Task: estimate the r2SCAN+rVV10 result for a-Ti0.54Nb0.26Bi0.2O2.03 (remark: a learned potential made the glass; this method failed its lab check; its conductivities tend to be low).
Answer: harmonic Allen-Feldman heat conductivity at room temperature 0.864 W/m-K and 300 K thermal diffusivity 0.364 mm²/s

Q: What does r2SCAN+rVV10 give for a-Se0.66Sb0.24Ge0.1 (remark: a learned potential made the glass; this method failed its lab check; its conductivities tend to be low)?
A: The harmonic Allen-Feldman heat conductivity at room temperature is 0.148 W/m-K and the 300 K thermal diffusivity is 0.114 mm²/s.

Task: estimate the r2SCAN+rVV10 result for amorphous Al69Y31 oxide (remark: a learned potential made the glass; this method failed its lab check; its conductivities tend to be low).
Answer: harmonic Allen-Feldman heat conductivity at room temperature 1.08 W/m-K and 300 K thermal diffusivity 0.457 mm²/s

Task: estimate the r2SCAN+rVV10 result for amorphous Ge19In11Se70 (remark: a learned potential made the glass; this method failed its lab check; its conductivities tend to be low).
Answer: harmonic Allen-Feldman heat conductivity at room temperature 0.146 W/m-K and 300 K thermal diffusivity 0.110 mm²/s

Task: estimate the r2SCAN+rVV10 result for a-Se0.52As0.31Te0.17 (remark: a learned potential made the glass; this method failed its lab check; its conductivities tend to be low).
Answer: harmonic Allen-Feldman heat conductivity at room temperature 0.141 W/m-K and 300 K thermal diffusivity 0.109 mm²/s

Q: What does r2SCAN+rVV10 give for a-Ga0.74Al0.26Ox (remark: a learned potential made the glass; this method failed its lab check; its conductivities tend to be low)?
A: The harmonic Allen-Feldman heat conductivity at room temperature is 0.957 W/m-K and the 300 K thermal diffusivity is 0.369 mm²/s.

Q: What does r2SCAN+rVV10 give for amorphous Sb53Te26Se21 (remark: a learned potential made the glass; this method failed its lab check; its conductivities tend to be low)?
A: The harmonic Allen-Feldman heat conductivity at room temperature is 0.167 W/m-K and the 300 K thermal diffusivity is 0.136 mm²/s.

Task: estimate the r2SCAN+rVV10 result for amorphous Si56Mg39Ti5 oxide (remark: a learned potential made the glass; this method failed its lab check; its conductivities tend to be low).
Answer: harmonic Allen-Feldman heat conductivity at room temperature 1.05 W/m-K and 300 K thermal diffusivity 0.486 mm²/s

Q: What does r2SCAN+rVV10 give for a-Sn0.45Zn0.21Ga0.2Zr0.14O1.69 (remark: a learned potential made the glass; this method failed its lab check; its conductivities tend to be low)?
A: The harmonic Allen-Feldman heat conductivity at room temperature is 0.885 W/m-K and the 300 K thermal diffusivity is 0.345 mm²/s.

Q: What does r2SCAN+rVV10 give for amorphous silicon magnesium oxynitride (Si0.86Mg0.14O1.24N0.413) (remark: a learned potential made the glass; this method failed its lab check; its conductivities tend to be low)?
A: The harmonic Allen-Feldman heat conductivity at room temperature is 1.05 W/m-K and the 300 K thermal diffusivity is 0.537 mm²/s.

Q: What does r2SCAN+rVV10 give for amorphous silicon-carbon-nitrogen-hydrogen (49 at.% Si, 12 at.% C, 15 at.% N and 24 at.% H, 2.322 g/cc) (remark: a learned potential made the glass; this method failed its lab check; its conductivities tend to be low)?
A: The harmonic Allen-Feldman heat conductivity at room temperature is 0.713 W/m-K and the 300 K thermal diffusivity is 0.380 mm²/s.

Q: What does r2SCAN+rVV10 give for a-Se0.7Ge0.21P0.09 (remark: a learned potential made the glass; this method failed its lab check; its conductivities tend to be low)?
A: The harmonic Allen-Feldman heat conductivity at room temperature is 0.141 W/m-K and the 300 K thermal diffusivity is 0.111 mm²/s.